Calculated properties

Within GGA-PBEsol, LiAg<sub>3</sub>Lu<sub>4</sub>Te<sub>8</sub> (P-3m1) is found to have a ΔH<sub>mix</sub> relative to LiLuTe<sub>2</sub> (P-3m1) and AgLuTe<sub>2</sub> (P-3m1) of 2.112 meV per atom. Within optB88-vdW, Li<sub>3</sub>AgLu<sub>4</sub>Te<sub>8</sub> (P-3m1) (remark: doubtful: it includes the strain energy of another functional's geometry) is found to have a ΔH<sub>mix</sub> relative to LiLuTe<sub>2</sub> (P-3m1) and AgLuTe<sub>2</sub> (P-3m1) of 1.553 meV per atom.